Computed values

DFT (r2SCAN) run on Zr3Co3Zn in Cmcm finished: interband ε2 (0.5 eV) = 71, interband ε2 (0.75 eV) = 56, interband ε2 (1 eV) = 44, interband ε2 (1.25 eV) = 36, interband ε2 (1.5 eV) = 33, interband ε2 (2 eV) = 26
DFT (r2SCAN) run on Ru3IrO8 in Immm finished: interband ε2 (0.5 eV) = 32, interband ε2 (0.75 eV) = 28, interband ε2 (1 eV) = 20, interband ε2 (1.25 eV) = 19, interband ε2 (1.5 eV) = 15, interband ε2 (2 eV) = 7.0
DFT (r2SCAN) run on La2PtGa7 in P4mm finished: interband ε2 (3 eV) = 17, interband ε2 (5 eV) = 8.1
DFT (r2SCAN) run on Ti6FeGa2 in P-62m finished: interband ε2 (3 eV) = 20, interband ε2 (5 eV) = 8.0
DFT (r2SCAN) run on LaMg5Ag4 in P4/mmm finished: interband ε2 (0.5 eV) = 123, interband ε2 (0.75 eV) = 53, interband ε2 (1 eV) = 28, interband ε2 (1.25 eV) = 27, interband ε2 (1.5 eV) = 28, interband ε2 (2 eV) = 17
DFT (r2SCAN) run on Ba2Ir2Ga2B in C2/m finished: interband ε2 (0.5 eV) = 24, interband ε2 (0.75 eV) = 18, interband ε2 (1 eV) = 17, interband ε2 (1.25 eV) = 14, interband ε2 (1.5 eV) = 11, interband ε2 (2 eV) = 13
DFT (r2SCAN) run on PtAgAu4 in Cmc21 finished: interband ε2 (0.5 eV) = 72, interband ε2 (0.75 eV) = 26, interband ε2 (1 eV) = 18, interband ε2 (1.25 eV) = 21, interband ε2 (1.5 eV) = 17, interband ε2 (2 eV) = 13
DFT (r2SCAN) run on Mg2TiIr3 in Cmmm finished: interband ε2 (0.5 eV) = 28, interband ε2 (0.75 eV) = 16, interband ε2 (1 eV) = 12, interband ε2 (1.25 eV) = 16, interband ε2 (1.5 eV) = 24, interband ε2 (2 eV) = 19